Calculated properties

Q: What does HSE06 give for Ga2Sb2NP3 in No. 156?
A: The computed band gap is 0.0 eV.

Task: estimate the vdW-DF2 result for ordered Hg0.75Zn0.25S0.5Te0.5 in No. 156.
Answer: energy of formation -0.3 eV/atom

Q: What does RPA@PBEsol give for TiNb2CrN4 in R3m (remark: doubtful: it includes the strain energy of another functional's geometry)?
A: The energy of formation is -1.0 eV/atom.

Q: What does r2SCAN give for SrMoPO2 in P4/mmm (at 8 GPa)?
A: The change in volume is -4.811 %.